First-principles data

- cerium yttrium nitride Ce<sub>2</sub>YN<sub>3</sub> (Immm): r2SCAN meta-GGA L* (CIELAB colour) 63, CIELAB a* -5, yellowness (b*) 15, C*<sub>ab</sub> 16
- intermetallic Sc<sub>6</sub>PdAu<sub>5</sub> (Cmmm): r2SCAN meta-GGA L* (CIELAB colour) 64, CIELAB a* 19, yellowness (b*) 11, C*<sub>ab</sub> 22
- PtAlO2 (R-3m): r2SCAN meta-GGA L* (CIELAB colour) 62, CIELAB a* 8, yellowness (b*) -1, C*<sub>ab</sub> 8
- La<sub>2</sub>NiRuB<sub>2</sub>N<sub>2</sub> (P-4m2): r2SCAN meta-GGA L* (CIELAB colour) 73, CIELAB a* -3, yellowness (b*) 7, C*<sub>ab</sub> 8
- intermetallic MoNiPt<sub>2</sub> (Pmmm): r2SCAN meta-GGA L* (CIELAB colour) 86, CIELAB a* -2, yellowness (b*) -1, C*<sub>ab</sub> 2
- Y<sub>3</sub>Mg<sub>3</sub>IrCuZn (P-6): r2SCAN meta-GGA L* (CIELAB colour) 82, CIELAB a* 0.00, yellowness (b*) 4, C*<sub>ab</sub> 4
- BaCa4Au5 (P4/mmm): r2SCAN meta-GGA L* (CIELAB colour) 68, CIELAB a* 18, yellowness (b*) -4, C*<sub>ab</sub> 19
- intermetallic Cu<sub>3</sub>Al (I4/mmm): r2SCAN meta-GGA L* (CIELAB colour) 78, CIELAB a* 29, yellowness (b*) 3, C*<sub>ab</sub> 29
- intermetallic Sr<sub>2</sub>LaRh<sub>9</sub> (R-3m): r2SCAN meta-GGA L* (CIELAB colour) 85, CIELAB a* -1, yellowness (b*) 4, C*<sub>ab</sub> 4
- intermetallic BaCa<sub>2</sub>Ga<sub>4</sub> (Immm): r2SCAN meta-GGA L* (CIELAB colour) 72, CIELAB a* 3, yellowness (b*) 4, C*<sub>ab</sub> 5
- La<sub>3</sub>Co<sub>2</sub>Si<sub>2</sub>N<sub>3</sub> (I4/mmm): r2SCAN meta-GGA L* (CIELAB colour) 65, CIELAB a* 1, yellowness (b*) 4, C*<sub>ab</sub> 4
- terbium manganese silicide TbMnSi (Pnma): r2SCAN meta-GGA L* (CIELAB colour) 73, CIELAB a* -3, yellowness (b*) -1, C*<sub>ab</sub> 4